Simulation summary

PBEsol on HSE06 geometries run on diamond cubic Si (Fd-3m), Ag on Si's site, charge -2, spin 1/2, about C1 symmetry, nucleus: Si with 3 Si at 2.31 to 2.36 Å and 1 Ag at 2.40 Å, 3.79 Å from the atom with the most spin finished: site spin magnetisation (Voronoi-cell integration) = 0.112 electrons